Computed values

| formula | space group | system | method | remark | conduction-band effective mass [m₀] | lab value |
|---|---|---|---|---|---|---|
| H2O3Si2 | R-3 | uniaxial [0001] strain of +1.2% | rev-vdW-DF2 | - | 1.35 | - |
| B4GaP5 | Cm | - | LAK | - | 0.31 | - |
| SnGeO4 | I41/a | - | DFT-PBEsol | - | 0.16 | - |
| thallium lead iodide (TlPbI3) | Pm-3m | under 4 GPa | DFT-PBEsol | - | 0.10 | - |
| HfO6Zr2 | P-3m1 | under 7.5 GPa | DFT-r2SCAN | - | 0.92 | - |
| titania (TiO2) | P6222 | - | DFT-PBE | - | 1.19 | TiO2 (anatase, I41/amd): electron mass 1 m_e (approximate) |
| ordered WSe1.75Te0.25 | Cm | uniaxial ε_[010] = +1.6%, ε_⊥ = 0 | GFN1-xTB (tight binding) | doubtful | 0.64 | - |
| MgZnO2 | P3m1 | +1.5% uniaxial strain along [0001] | DFT-PBEsol | - | 0.26 | - |
| AsNa6O8P | P23 | under 7.5 GPa | DFT-r2SCAN | - | 0.48 | - |
| HfMgO12Sc6 | C2 | biaxial ε_∥ = -0.5%, (001) plane | DFT-PBE | - | 0.78 | - |
| Mg2O3Zn | C2/m | biaxial ε_∥ = -2%, (010) plane | DFT-PBEsol | - | 0.30 | - |
| beta-silicon nitride | - | - | GFN1-xTB (tight binding) | - | 1.26 | Si3N4 (amorphous): electron mass 0.5 m_e (film, approximate value) |
| Ba3HfZr2O9 | P4/mmm | - | DFT-PBEsol | - | 0.49 | - |
| C3N8Si3 | R3 | - | DFT-PBEsol | - | 2.10 | - |
| NaS2Yb | R-3m | - | DFT-PBE | - | 0.53 | - |
| HgMnO4Pb2 | P4/mmm | - | RPBE | doubtful: the gap is so narrow that the bands may be inverted | 0.44 | - |
| LaN2OTa | Fmmm | - | DFT-PBEsol | - | 0.35 | - |
| B7InN8 | Cmm2 | under 2 GPa | optB86b-vdW | - | 0.81 | - |
| NaGaSiO4 | I212121 | at 3 GPa | DFT-r2SCAN | - | 0.42 | - |
| O6Pb2SnTi | P4/mmm | - | DFT (LDA) | doubtful | 0.67 | - |
| Sc2SeTe2 | - | freestanding sheet | MS2 | - | 0.52 | - |
| GaInO3 | R32 | uniaxial ε_[0001] = +1.5%, ε_⊥ = 0 | DFT-PBEsol | - | 0.17 | - |
| C2SiZr | R3m | - | DFT-PBEsol | - | 0.49 | - |
| α-tin monoselenide | - | uniaxial [100] strain of +1% | LAK | doubtful: the k-points may have missed a band edge, or a crossing of bands | 0.23 | - |